Calculated properties

Within DFT (r2SCAN), interstitial O at the core of the basal 90° Shockley partial dislocation with Si core atoms in SiC (P63mc) (4H polytype, Burgers vector 1/3⟨1-100⟩, line along ⟨11-20⟩, glide plane (0001), core structure: glide set, with the double-period reconstruction, one defect per 12.3 Å of line) (remark: this method missed its lab check in Si) is found to have a binding energy to the dislocation (positive = attractive) at a Fermi level 0.48 eV above the VBM of 3.74 eV and a binding energy to the dislocation (positive = attractive) at a Fermi level 2.4 eV above the VBM of 2.70 eV.
Within dielectric-dependent r²SCAN hybrid on r²SCAN geometries, interstitial fluorine at the 30° Shockley partial with an gallium core in GaSb (F-43m) (Burgers vector 1/6⟨112⟩, line along ⟨110⟩, glide plane (111), core structure: glide set, with its core atoms paired along the line, one defect per 17.3 Å of line) (remark: the same calculation in r2SCAN missed its lab check in Si; includes the potential of a charged line, which depends on the cell; an electronic state is unsure) is found to have a dislocation binding energy with the Fermi level at the middle of the band gap, positive if attractive, defect charge -1 in the bulk and +1 at the dislocation core of 1.34 eV.
S on Si's site at the perfect screw dislocation in Si (Fd-3m) (Burgers vector 1/2⟨110⟩, line along ⟨110⟩, core structure: glide set, reconstructed with a double period, one defect per 15.4 Å of line) was studied in DFT (r2SCAN) (remark: this method missed its lab check; the clean core has a lower form, which was corrected for), where its dislocation binding energy with the Fermi level at the middle of the band gap, positive if attractive, defect charge +1 in the bulk and 0 at the dislocation core equals 1.36 eV, its dislocation binding energy of the defect with charge +1, positive if attractive equals 1.22 eV and its dislocation binding energy of the defect with charge 0, positive if attractive equals 1.56 eV.
Within HSE06 on r²SCAN geometries, substitutional Mg on the Zn site at the S-core 30° Shockley partial in ZnS (F-43m) (Burgers vector 1/6⟨112⟩, line along ⟨110⟩, glide plane (111), core structure: glide set, unreconstructed, one defect per 15.2 Å of line) (remark: the same calculation in r2SCAN missed its lab check in Si) is found to have a binding energy to the dislocation (positive = attractive) at a Fermi level 1.42 eV above the VBM of 0.28 eV and a binding energy to the dislocation (positive = attractive) at a Fermi level 3.14 eV above the VBM of 0.22 eV.
As substituting for Ga at the As-core vacancy-type Frank partial dislocation in GaAs (F-43m) (b = 1/3⟨111⟩, ξ = ⟨110⟩, SF plane (111), best core geometry from the search, supercell length 16.0 Å per defect along the line) was studied in DFT (r2SCAN) (remark: this method missed its lab check in Si; the clean core has a lower form, which was corrected for), where its dislocation binding energy with the Fermi level at the middle of the band gap, positive if attractive, defect charge +1 in the bulk and 0 at the dislocation core equals 1.41 eV, its dislocation binding energy of the defect with charge +1, positive if attractive equals 0.98 eV and its dislocation binding energy of the defect with charge 0, positive if attractive equals 1.54 eV.
Interstitial beryllium at the 30° Shockley partial with an indium core in InP (F-43m) (Burgers vector 1/6⟨112⟩, line along ⟨110⟩, glide plane (111), core structure: glide set, with its core atoms paired along the line, one defect per 16.7 Å of line) was studied in DFT (r2SCAN) (remark: this method missed its lab check in Si; the core shifts or is rebuilt, so it depends on the defects' spacing; includes the potential of a charged line, which depends on the cell), where its binding energy to the dislocation (positive = attractive) at a Fermi level 0.56 eV above the VBM equals 1.11 eV and its binding energy to the dislocation (positive = attractive) at a Fermi level 1.01 eV above the VBM equals 1.49 eV.
Within RPBE on PBEsol geometries, Ag solute substituting for Pt at the edge dislocation with Burgers vector 1/2⟨110⟩ in Pt (Fm-3m) (1/2⟨110⟩(111) slip system, dislocation line along ⟨112⟩, one defect every 9.6 Å along the dislocation) (remark: the same calculation in r2SCAN missed its lab check in other metals) is found to have an Eb to the dislocation, positive if attractive of 0.29 eV.
Within dielectric-dependent r²SCAN hybrid on r²SCAN geometries, Na_Ga at an a-type edge threading dislocation in GaN (P63mc) (Burgers vector 1/3⟨11-20⟩, line along [0001], glide plane (1-100), core structure: 8 ring, one defect per 10.4 Å of line) (remark: the same calculation in r2SCAN missed its lab check in Si; the clean core has a lower form, which was corrected for; the core shifts or is rebuilt, so it depends on the defects' spacing) is found to have a dislocation binding energy with the Fermi level at the middle of the band gap, positive if attractive, defect charge -2 in the bulk and -1 at the dislocation core of 2.76 eV.
Within r²SCAN on PBEsol geometries, Mo-site Pd impurity at the mixed dislocation (b = 1/2⟨111⟩, character angle 71°) in Mo (Im-3m) (1/2⟨111⟩(110) slip system, dislocation line along ⟨111⟩, one defect every 8.1 Å along the dislocation) (remark: this method missed its lab check in other metals) is found to have an Eb to the dislocation, positive if attractive of 0.88 eV.
Within DFT (r2SCAN), Si substituting for Ga at the P core of the full 60° dislocation in GaP (F-43m) (Burgers vector 1/2⟨110⟩, line along ⟨110⟩, glide plane (111), core structure: glide set, with a 5/7 ring and a single period, one defect per 15.4 Å of line) (remark: this method missed its lab check in Si; includes the potential of a charged line, which depends on the cell) is found to have a binding energy to the dislocation (positive = attractive) at a Fermi level 0.38 eV above the VBM of 0.60 eV and a binding energy to the dislocation (positive = attractive) at a Fermi level 1.11 eV above the VBM of 0.60 eV.
Within dielectric-dependent r²SCAN hybrid on r²SCAN geometries, O on As's site at the As core of the 30° Shockley partial in AlAs (F-43m) (Burgers vector 1/6⟨112⟩, line along ⟨110⟩, glide plane (111), core structure: glide set, with its core atoms paired along the line, one defect per 16.1 Å of line) (remark: the same calculation in r2SCAN missed its lab check in Si; includes the potential of a charged line, which depends on the cell) is found to have a dislocation binding energy with the Fermi level at the middle of the band gap, positive if attractive, defect charge +1 in the bulk and -1 at the dislocation core of 2.22 eV.
Within HSE06 on r²SCAN geometries, Cd on B's site at the B core of the 90° Shockley partial in BAs (F-43m) (Burgers vector 1/6⟨112⟩, line along ⟨110⟩, glide plane (111), core structure: glide set, with the double-period reconstruction, one defect per 13.5 Å of line) (remark: the same calculation in r2SCAN missed its lab check in Si) is found to have a dislocation binding energy with the Fermi level at the middle of the band gap, positive if attractive, defect charge -1 in the bulk and 0 at the dislocation core of 1.24 eV, a dislocation binding energy of the defect with charge +1, positive if attractive of 2.46 eV and a dislocation binding energy of the defect with charge 0, positive if attractive of 1.91 eV.
Interstitial Na at the perfect screw dislocation in CdTe (F-43m) (Burgers vector 1/2⟨110⟩, line along ⟨110⟩, core structure: shuffle set, in the middle of a six-membered ring, one defect per 18.5 Å of line) was studied in HSE06 on r²SCAN geometries (remark: the same calculation in r2SCAN missed its lab check in Si; the core shifts or is rebuilt, so it depends on the defects' spacing), where its dislocation binding energy of the defect with charge +1, positive if attractive equals 0.27 eV.
Within RPBE on PBEsol geometries, interstitial H at the 1/2⟨110⟩ edge dislocation in Au (Fm-3m) (Burgers vector 1/2⟨110⟩, line along ⟨112⟩, glide plane (111), one defect per 10.0 Å of line) (remark: the same calculation in r2SCAN missed its lab check in other metals) is found to have an Eb to the dislocation, positive if attractive of 0.14 eV.
Within HSE06 on r²SCAN geometries, Ge_Al at an (a+c)-type threading mixed dislocation in AlN (P63mc) (b = 1/3⟨11-23⟩, line direction [0001], slip plane (1-100), lowest-energy core found, one defect every 10.0 Å along the line) (remark: the same calculation in r2SCAN missed its lab check in Si; may not be converged with the cell's size) is found to have a dislocation binding energy of the defect with charge +1, positive if attractive of 0.51 eV and a dislocation binding energy of the defect with charge -1, positive if attractive of 4.03 eV.
Ta-site Si impurity at the mixed dislocation (b = 1/2⟨111⟩, character angle 71°) in Ta (Im-3m) (1/2⟨111⟩(110) slip system, dislocation line along ⟨111⟩, one defect every 8.5 Å along the dislocation) was studied in RPBE on PBEsol geometries (remark: the same calculation in r2SCAN missed its lab check), where its Eb to the dislocation, positive if attractive equals 1.16 eV.